First-principles data

the scandium zirconium oxide Sc₄Zr₃O₁₂ (P1) was studied in r2SCAN meta-GGA, where its position of the strongest Raman peak equals 493 cm⁻¹, its percentage share of the strongest Raman line in the spectrum's area equals 5, its absolute Raman scattering efficiency of the strongest line equals 27 ×10⁻⁹ per cm per sr, its Raman efficiency summed over all modes equals 610 ×10⁻⁹ per cm per sr and its orientationally averaged clamped-ion permittivity equals 4.61.
Within r2SCAN meta-GGA, half-Heusler ZrCoBi is found to have a strongest infrared line wavenumber of 218 cm⁻¹, an intensity of the strongest IR band of 1544 km/mol, a total integrated IR intensity of 1577 km/mol and a maximum polar-mode LO frequency ωLO of 267 cm⁻¹.